DFT results

Task: estimate the PBEsol ΔSCF on r2SCAN+rVV10 geometries result for a surface Zr atom (bonded to 5 F and 4 O; 2.1 Å below the surface's top heavy atom; one of 3 alike) of fluorinated monoclinic ZrO2(-111) surface (18.0 F/nm²) (remark: its lab check passed, but had no case like this; the surface is metastable, as it has a lower form; less sure for a transition metal in a compound).
Answer: ΔBE(Zr 3d5/2) vs. the substrate peak 1.28 eV